Crystal & Symmetry & System & Functional & Surface energy [J/m²] \\
\hline
monoclinic CsTiTe$_{2}$(001) & C2/c & film 11.8 angstroms in thickness & DFT-HSE06 & 0.44 \\
hexagonal Mn(0001) & P6$_{3}$/mmc & film 9.9 angstroms in thickness & MEAM (force field) & 1.34 \\